Calculated properties

Formula	Space group	Case	Method	Remark	Calculated widest DOS gap near the Fermi level EF [eV]
KOsF6	R-3	neutral F vacancy, 24-atom cell	BEEF-vdW	doubtful	0.581